First-principles data

SiC (C2/m), neutral silicon vacancy (VSi) (3-fold site), 48-atom cell, Si-rich
functional: PBEsol
defect formation energy: 2.90 eV

TaWAs₄ (Cm), neutral arsenic vacancy (VAs) (next to 3 As, 2 Ta and 3 W), 36-atom cell, from the pure elements
functional: LDA
remark: doubtful: it includes the strain energy of another functional's geometry
defect formation energy: 2.54 eV

SnGe3 (P63mc), neutral Sn vacancy, 32-atom cell, Sn-rich
functional: SevenNet-0 (machine-learned potential)
defect formation energy: 1.15 eV

rutile MgF₂ (P4₂/mnm), neutral magnesium vacancy (VMg), 24-atom cell, Mg-rich
functional: r²SCAN
remark: doubtful: it includes the strain energy of another functional's geometry
defect formation energy: 14.01 eV

WSSe, neutral tungsten vacancy (VW) in a sheet, 36-atom cell, from the pure elements
functional: MACE-MPA-0+D3(BJ) (machine-learned potential)
defect formation energy: 3.37 eV

Cd₅Sn (R32), neutral cadmium vacancy (VCd) (next to 9 Cd and 3 Sn), 24-atom cell, Sn-rich
functional: LDA
remark: doubtful: it includes the strain energy of another functional's geometry
defect formation energy: 0.26 eV

ordered Ga₀.₅Al₀.₅P₀.₇₅As₀.₂₅ (Pm), neutral aluminum-on-gallium antisite defect (AlGa) (site 4 of 4), 32-atom cell, from the pure elements
functional: PBE+D3
remark: doubtful: it includes the strain energy of another functional's geometry
defect formation energy: -0.34 eV

Bi2Sb2Se3Te3 (P-1), neutral Te-on-Bi antisite, 30-atom cell, from the pure elements
functional: MACE-MPA-0+D3(BJ) (machine-learned potential)
defect formation energy: 1.19 eV

ZrSi3O8 (P3), neutral Si vacancy (site 3 of 3), 36-atom cell, from the pure elements
functional: PBE
remark: doubtful: it includes the strain energy of another functional's geometry
defect formation energy: 13.34 eV

ordered inverse spinel Zn₂TiO₄, neutral interstitial hydrogen atom (Hᵢ), 28-atom cell, from the pure elements
functional: r²SCAN
defect formation energy: 1.32 eV

TiPdGe (P31m), neutral titanium vacancy (VTi), 27-atom cell, from the pure elements
functional: PBE
defect formation energy: 2.21 eV

IrO2 (P42/mnm), neutral Ir vacancy, 24-atom cell, O-rich
functional: PBEsol
defect formation energy: 0.30 eV

Ti₃NbN₄ (P4/mmm), neutral nitrogen vacancy (VN) (next to 1 Nb and 5 Ti), 32-atom cell, from the pure elements
functional: MACE-MPA-0 (machine-learned potential)
defect formation energy: 2.05 eV

Zn2GaAl3O8 (P1), neutral Al-on-Zn antisite (site 2 of 2), 28-atom cell, from the pure elements
functional: PET-OMat-S (machine-learned potential)
defect formation energy: -2.17 eV

AlSb (Cmc21), neutral Al-on-Sb antisite, under -1% of biaxial strain in the (10-10) plane, 32-atom cell, Sb-rich
functional: PBE
defect formation energy: 2.75 eV

La2Ti2SiO9 (C2/m), neutral O vacancy (site 1 of 7), 28-atom cell, from the pure elements
functional: PBEsol
remark: doubtful
defect formation energy: 5.55 eV